First-principles data

Within HSE06+D3(BJ), H3Se2 (P1) is found to have a formation enthalpy of 0.00 eV atom⁻¹.

Within DFT-HSE06, Hf4PdPtNi2Si4 (Pm) is found to have a formation enthalpy of -0.92 eV atom⁻¹.

Within r2SCAN+rVV10, InSb4Se7 (P-3m1) is found to have a formation enthalpy of -0.31 eV atom⁻¹.

Sn3Si3N8 (C2) was studied in mBEEF (remark: doubtful: it includes the strain energy of another functional's geometry), where its formation enthalpy equals -0.37 eV atom⁻¹.